Simulation summary

PBEsol+D3(BJ) run on Sr3AsSb (Pm-3m), under 0.5 GPa pressure (remark: doubtful: the gap is so narrow that the bands may be inverted) finished: hole effective mass (harmonic mean over directions) = 0.070 mₑ